germanium, nitrogen substitutional adjacent to an indium substitutional (NGe–InGe), at the measured lattice, charge -1, spin 1/2, about C3v symmetry, nucleus: Ge with 4 Ge at 2.45 to 2.48 Å, 4.21 Å from the atom with the most spin, mean of 6 alike by r2SCAN on HSE06 geometries (remark: the cell is far too small for this state; sensitive to the k-mesh; rough, as it's sensitive to the k-mesh; the isotropic part lacks core polarization) => isotropic ⁷³Ge hyperfine coupling a -21.6 MHz, axial ⁷³Ge hyperfine coupling b (A∥ = a + 2b) -0.65 MHz
amorphous SiO2 with 4.1 OH per nm², O atom (in C12H28HfO4; bonded to C and Hf; O-C 1.41 Å, O-Hf 1.94 Å) of reacted Hf(OiPr)4 (split into C9H21HfO3 (on O) and C3H7O (on Si)), coverage 0.34 per nm² by PBEsol ΔSCF on r2SCAN+rVV10 geometries (remark: its lab check passed, but had no case like this; one small patch, and a learned potential made the glass; the surface is metastable, as it has a lower form; other products may be lower) => core-level O 1s binding energy (from the vacuum level of the adsorbate-free surface, calibrated to one measured line) 535.83 eV, core-level O 1s binding-energy shift (relative to the substrate's own line) -2.33 eV
gaseous Sc(OH)(OiPr)2, name: hydroxodiisopropoxoscandium by G0W0@ωB97X-D3(BJ)//ωB97X-D3(BJ) (remark: not checked against measurements) => binding energy of occupied level 7 (counted from the highest, with levels of like energy grouped) 13.7 eV, binding energy of occupied level 8 (counted from the highest, with levels of like energy grouped) 14.6 eV, binding energy of occupied level 9 (counted from the highest, with levels of like energy grouped) 15.2 eV, binding energy of occupied level 10 (counted from the highest, with levels of like energy grouped) 15.8 eV, binding energy of occupied level 11 (counted from the highest, with levels of like energy grouped) 16.0 eV, binding energy of occupied level 12 (counted from the highest, with levels of like energy grouped) 19.0 eV
hexagonal lanthanum sesquioxide in No. 164, interstitial hydrogen atom adjacent to a silicon dopant on a lanthanum site (H_i–Si_La), charge -2, atom: O with 3 La at 2.28 to 2.33 Å, 3.5 Å from the defect by r²SCAN => Bader charge of O (ground state) -1.34 e, change in the Bader charge of O (from the perfect crystal) 0.02 e